| Formula | Space group | Case | Method | Remark | Result |
|---|---|---|---|---|---|
| Y2MgTe4 | Pnma | (001) surface | r2SCAN+rVV10 | perhaps lowered by a distortion | specific surface energy 0.59 J m⁻² |
| WCoSi | Ama2 | - | r2SCAN | - | shear modulus 186 GPa; modulus of elasticity 464 GPa |
| MgGa$_{2}$Te$_{4}$ | R-3m | - | HSE06+D3 | - | net magnetic moment μ 0.00 Bohr magnetons per atom |
| Sc3HfC2 | P3m1 | - | r2SCAN | - | shear modulus 65 GPa; modulus of elasticity 159 GPa |
| Sc$_{3}$BO$_{6}$ | Pnma | - | r2SCAN | - | mean atomic volume 10.8 Å³/atom |
| Co2HfSi | Cmcm | - | r2SCAN | - | mass density 10.00 g/cm^3; decomposition energy ΔE$_{d}$ (compound minus competing phases) 50 meV/atom; atomisation energy per atom 5.71 eV per atom |
| Ti$_{3}$PbC$_{2}$ (0001) surface | P6$_{3}$/mmc | - | r2SCAN | - | specific surface energy 1.32 J m⁻² |
| InGa3As4 | I-42m | interstitial H | the study of a defect (r2SCAN+rVV10, against HSE06's band edges) | - | defect formation energy E$_{f}$ (E$_{F}$ at midgap, most favorable chemical potentials) 1.96 eV |
| Dy$_{5}$Tm$_{3}$Ir$_{2}$In$_{2}$ | F-43m | - | r2SCAN | - | average formation energy E$_{f}$ for a vacancy set 2.03 eV |
| ZrCuSi (101) surface | Pnma | - | r2SCAN | - | work function φ 3.46 eV |
| YBi$_{4}$ | R-3m | - | r2SCAN | - | mass density 9.12 g/cm^3; decomposition energy ΔE$_{d}$ (compound minus competing phases) 334 meV/atom; atomisation energy per atom 2.77 eV per atom; electronic DOS g(E$_{F}$) 0.96 per eV per atom |
| Li$_{2}$ZnSnTe$_{4}$ | I-4 | - | G0W0 with spin-orbit coupling | - | calculated energy band gap 1.98 eV |
| NiInO$_{3}$ | R3 | - | r2SCAN | the magnetic order is undecided | largest atomic magnetic moment 1.44 μ_B; saturation magnetisation μ_0M_s 0.22 T; energy gain of the FM state over the most stable alternative spin configuration 0.8 meV per magnetic atom |
| Li$_{12}$Nb$_{4}$O$_{15}$(O$_{2}$) | Cm | - | HSE06 | - | mean atomic volume 9.3 Å³/atom |
| LiCd$_{2}$AlTe$_{4}$ | I-42m | - | HSE06 | - | calculated minimum direct band gap 2.47 eV; calculated band gap in the presence of spin-orbit coupling 2.17 eV |
| YCu$_{16}$Zn$_{7}$AlSi$_{7}$Te$_{32}$ (010) surface | Cm | - | r2SCAN | may be polar | specific surface energy 0.43 J m⁻² |
| Sc$_{2}$PtSn | Fm-3m | - | a learned potential, on a structure that the potential relaxed and DFT didn't | - | mean atomic volume of the structure optimised with a machine-learned potential and not with DFT 19.59 Å³/atom; MLIP formation energy (MLIP-relaxed structure, no DFT relaxation) -0.866 eV per atom; energy relative to competing phases from a machine-learning potential, on a geometry optimized with the potential but not with DFT 147 meV/atom |
| (As4SeS2)(As4S3) | P1 | - | r2SCAN+rVV10 | - | net magnetic moment μ 0.00 Bohr magnetons per atom |
| CoOsAl$_{2}$ | Fm-3m | - | r2SCAN | - | average formation energy E$_{f}$ for a vacancy set 1.81 eV |
| HgBe$_{4}$Te$_{5}$ | I-4 | interstitial H atom | the study of a defect in HSE06 (with r2SCAN+rVV10's lattice and size correction) | - | donor ionisation energy E$_{C}$ − E$_{D}$ calculated with HSE06 1.66 eV; defect acceptor ionization energy E$_{A}$ − E$_{V}$ calculated with HSE06 0.89 eV; min(E$_{T}$ − E$_{V}$, E$_{C}$ − E$_{T}$) for the deepest defect level in HSE06 0.89 eV; HSE06 formation energy of H_i⁺ at the VBM (H$_{2}$ gas reference) 1.26 eV |
| Mg$_{3}$Ga$_{10}$Ge$_{3}$P$_{16}$ | P-43n | - | r2SCAN | - | calculated energy band gap 1.88 eV |
| Sc$_{5}$AsS$_{6}$ | P-1 | - | r2SCAN | - | mean atomic volume 21.3 Å³/atom |
| Mg$_{4}$TeS$_{3}$ | Pmn2$_{1}$ | - | r2SCAN | - | mass density 2.66 g/cm^3; decomposition energy ΔE$_{d}$ (compound minus competing phases) 39 meV/atom; atomisation energy per atom 3.73 eV per atom |
| RbDySe$_{2}$ | R-3m | - | r2SCAN+rVV10 | - | mass density 5.62 g/cm^3; decomposition energy ΔE$_{d}$ (compound minus competing phases) -192 meV/atom |